PET-OMat-S (machine-learned potential) gives hexagonal FeNi2 (P-6m2) a C44 of 64.74 GPa, a max. Γ phonon freq. (computed cell) of 292.9 cm^-1, a Poisson's ratio (Voigt–Reuss–Hill average) of 0.295, a vL (polycrystal) of 5.552 km s⁻¹, an isotropic aggregate VS of 2.994 km s⁻¹ and a θD from the mean sound velocity of 446.5 K.
PET-OMAD-S+D3(BJ) (machine-learned potential) predicts that 1T-HfSe2 (P-3m1) has a C44 of 25.54 GPa and a Poisson's ratio (Voigt–Reuss–Hill average) of 0.199.
MACE-MPA-0 (machine-learned potential) gives tetragonal Ti2TaNbRu4 (P4/mmm) (1 + 1 superlattice) a C44 of 54.03 GPa.
MACE-MPA-0 (machine-learned potential) predicts that hexagonal MoWRu4Co2 (P-6m2) (1 + 1 superlattice) has a C44 of 94.12 GPa.
DFT-PBEsol gives wurtzite aluminium arsenide (P63mc) a C44 of 30.76 GPa.
PET-OMat-S (machine-learned potential) predicts that tetragonal MnFeCo (I4mm) has a C44 of 124.7 GPa and a max. Γ phonon freq. (computed cell) of 258.4 cm^-1.
PET-MAD-S 1.6 (machine-learned potential) gives hexagonal HfZrCN (P-6m2) (2 + 2 superlattice) a C44 of 108.0 GPa, a Poisson's ratio (Voigt–Reuss–Hill average) of 0.228, a vL (polycrystal) of 6.356 km s⁻¹, an isotropic aggregate VS of 3.775 km s⁻¹ and a θD from the mean sound velocity of 538.7 K.
rev-vdW-DF2 gives hexagonal ordered W0.5Mo0.5Se2 (P-6m2) a C44 of 14.07 GPa and a Poisson's ratio (Voigt–Reuss–Hill average) of 0.215.
PET-OMAD-S (machine-learned potential) predicts that NbMo3 (P4/mmm) has a C44 of 63.93 GPa and a max. Γ phonon freq. (computed cell) of 242.2 cm^-1.
PET-OMat-S (machine-learned potential) predicts that tetragonal Rb2SnCdI6 (P4/m) has a C44 of 6.18 GPa and a max. Γ phonon freq. (computed cell) of 107.4 cm^-1.
MACE-MPA-0 (machine-learned potential) gives hexagonal HfNbC2 (P-6m2) a C44 of 110.4 GPa and a max. Γ phonon freq. (computed cell) of 498.9 cm^-1.
MACE-MPA-0 (machine-learned potential) gives tetragonal Mg4SSe2Te (I-42m) a C44 of 25.18 GPa and a max. Γ phonon freq. (computed cell) of 299.0 cm^-1.